{"compound": "WTc2Ga", "space_group": "Fm-3m", "method": "r²SCAN+rVV10", "density [g/cm³]": 12.89, "energy above competing phases [meV/atom]": 14, "cohesive energy [eV/atom]": 6.36, "states at Fermi level [per eV per atom]": 0.57}
{"compound": "tetragonal Ni3Pt2Be2(001) surface", "space_group": "I4/mmm, no. 139", "system": "spin-restricted", "method": "PBE", "surface energy [J/m2]": 1.58}